Calculated properties

K3CuAg2P2 in C2/m by HSE => formation energy -0.38 eV atom⁻¹
BaSr2AlO4F in I4/mcm by r²SCAN => formation energy -3.36 eV atom⁻¹
LiGd4RhSi4 in P21/m by r²SCAN => formation energy -0.83 eV atom⁻¹
NbCo2Pt in P4/mmm by r2SCAN+rVV10 => formation energy -0.29 eV atom⁻¹